formula & space group & system & theory & remark & result \\
\hline
YScGe2 & Pmc21 & (010) slab, 11.1 Å slab & PBEsol & - & work function 3.50 eV \\
RbNaTlBi & R3m & (11-20) surface, 10.6 Å film & r²SCAN & - & calculated lowest direct bandgap 0.927 eV \\
Ba3AlInO6 & Cmcm & - & r²SCAN & - & direction-averaged hole mass m_h (harmonic mean) 1.252 m_0; ΔH_mix relative to Ba3In2O6 (I4/mmm) and Ba3Al2O6 (I4/mmm) -15.16 meV atom⁻¹ \\
Ba3ScRu2O9 & P-3m1 & - & r²SCAN & - & DOS within ~0.4 eV of E_F 0.466 states/eV per atom; highest spin moment of any atom 1.300 μ_B \\
SnGe3SeSTe2 & Pm & - & M06-2X & doubtful: the k-points may have missed a band edge, or a crossing of bands & calculated bandgap energy 2.23 eV \\
WIrRh2 & Amm2 & Mo_W defect (site 2 of 2), on 1 of 8 sublattice sites & r2SCAN+SOC & - & substitution energy 0.04 eV \\
ordered Hf0.25Zr1.75O & Cm & - & PBEsol & - & bulk elastic modulus 171 GPa \\
Cs2PtH4 & P42/mnm & neutral Cs vacancy, 28-atom cell & DD-r2SCANH & doubtful: the run may have ended in a false, metastable or unconverged electronic or spin state & calculated width of the largest electronic gap close to E_F 3.886 eV; calculated E_LUMO − E_HOMO 0.000 eV \\
Ca3Pd2Sn3 & C2/m & (010) slab, 4.6 Å slab & PBEsol & - & surface energy σ 1.04 J m-2 \\
zircon-type scandium vanadate & - & Sn_Sc defect, on 1 of 6 sublattice sites & PBEsol & - & total spin magnetic moment of the cell 0.997 μ_B; highest spin moment of any atom 0.163 μ_B \\
ordered Sn0.5Ge0.25Si0.25 & P21/m & (010) slab, 6.4 Å layer with hydrogen surface passivation & HSE06 & - & calculated bandgap energy 1.90 eV \\
Mg2CdHgSe4 & I-42m & Te_Se defect, on 1 of 16 sublattice sites & HSE06 & - & calculated width of the largest electronic gap close to E_F 1.807 eV; calculated E_LUMO − E_HOMO 1.807 eV \\